{"formula": "orthorhombic HgNa", "sg": "Cmcm", "case": "(001) facet, 7.7 Å thick layer", "xc": "r²SCAN+D4", "remark": "doubtful: it includes the strain energy of another functional's geometry", "surface energy [J/m2]": 0.4}
{"formula": "Si2Sb2Te3S3", "sg": "P1", "xc": "LDA", "remark": "doubtful: it includes the strain energy of another functional's geometry", "mixing energy relative to SiSbTe3 and SiSbS3 in the R-3 structure [meV atom⁻¹]": 16.77}
{"formula": "Ca4MgAu", "sg": "F-43m", "case": "Al substituting for Mg, 1 in 4", "xc": "r2SCAN", "cell length a [Å]": 14.52, "average of the 12 shortest interatomic distances from the doping site [Å]": 3.453, "change in average atomic volume [%]": -2.292}
{"formula": "tetragonal AuIrSr2C", "sg": "P4/mmm", "case": "Ba substituting for Sr, on 1 of 12 sublattice sites", "xc": "MS0", "remark": "doubtful: it includes the strain energy of another functional's geometry", "substitutional energy [eV]": 0.2}
{"formula": "tetragonal Al4Y5La", "sg": "P4/mmm", "case": "(110) facet, 10.0 Å thick layer", "xc": "r2SCAN", "surface energy [J/m2]": 1.1}
{"formula": "Cd4SSe2Te", "sg": "R3m", "case": "neutral S-on-Se antisite (site 1 of 2), 32-atom cell, from the pure elements", "xc": "HSE06", "remark": "doubtful: it includes the strain energy of another functional's geometry", "E_form [eV]": 0.1}
{"formula": "tetragonal AuPdPt4", "sg": "P4/mmm", "case": "(101) facet, 10.8 Å thick layer", "xc": "r2SCAN", "work function Φ [eV]": 5.2}
{"formula": "monoclinic Ti9Ge2Te16", "sg": "Cm", "case": "short dopant–dopant distance", "xc": "r²SCAN+rVV10", "DOS near E_F (about ±0.4 eV) [states/eV per atom]": 0.472, "pair interaction energy (negative = attractive) [eV]": 0.042}
{"formula": "monoclinic ZnHgMgTe3", "sg": "Cm", "case": "(010) facet, 6.7 Å thick layer", "xc": "r2SCAN", "calculated band gap [eV]": 2.0}
{"formula": "monoclinic Ni3PtCr", "sg": "C2/m", "case": "(100) facet, 6.3 Å thick layer", "xc": "HISS", "calculated band gap [eV]": 0.0}
{"formula": "monoclinic AgLa2As2O", "sg": "C2/m", "xc": "r2SCAN", "average volume per atom [Å³/atom]": 22}
{"formula": "orthorhombic Bi2S2Se", "sg": "Immm", "case": "(010) facet, 5.5 Å thick layer", "xc": "PBEsol", "surface energy [J/m2]": 0.2}
{"formula": "tetragonal IrRuLaB2", "sg": "I-4m2", "xc": "PBEsol", "formation energy from the elements [eV atom⁻¹]": -0.6}
{"formula": "VNbO4", "sg": "C2/m", "case": "(001) surface, 6.2 Å film", "xc": "PBEsol+SOC", "work function Φ [eV]": 4.0}
{"formula": "trigonal SnZrS3Te", "sg": "P3m1", "case": "neutral Li at an interstitial site, simulation box of 24 atoms", "xc": "HSE06+D3(BJ)", "DOS near E_F (about ±0.4 eV) [states/eV per atom]": 0.190}
{"formula": "tetragonal NiCoFe3Mn", "sg": "P4mm", "xc": "PBEsol", "remark": "doubtful", "formation energy from the elements [eV atom⁻¹]": 0.0}
{"formula": "Sn2NiF6", "sg": "P-3", "xc": "HSE06", "average volume per atom [Å³/atom]": 16}
{"formula": "monoclinic SnPt6Ba2Ge", "sg": "C2/m", "case": "neutral Ba vacancy, simulation box of 30 atoms", "xc": "optB88-vdW", "DOS near E_F (about ±0.4 eV) [states/eV per atom]": 0.331}
{"formula": "KTlCl2", "sg": "R3m", "case": "(11-20) surface, 4.3 Å film", "xc": "r²SCAN+SOC", "ionization energy [eV]": 5.9}
{"formula": "tetragonal Rh2TiSi", "sg": "I4/mmm", "case": "(100) facet, 7.8 Å thick layer", "xc": "PBEsol", "work function Φ [eV]": 4.3}
{"formula": "HgGaSbTe", "sg": "R3m", "case": "(11-20) surface, 4.4 Å film", "xc": "N12-SX", "ionization energy [eV]": 5.2}
{"formula": "IrBa3O6", "case": "slab model of the (010) surface, ≈12-Å-thick layer with the outermost O substituted by S, indices in the ordered crystal's lattice basis", "xc": "HSE06", "maximum local spin moment [μB]": 1.381}
{"formula": "tetragonal Bi2Ni2ZrMg", "sg": "I-42d", "case": "(110) facet, 10.9 Å thick layer", "xc": "vdW-DF3-opt2", "work function Φ [eV]": 4.2}
{"formula": "Heusler SnCuRh2", "sg": "Fm-3m", "xc": "HSE06", "remark": "doubtful: it includes the strain energy of another functional's geometry", "formation energy from the elements [eV atom⁻¹]": -0.5}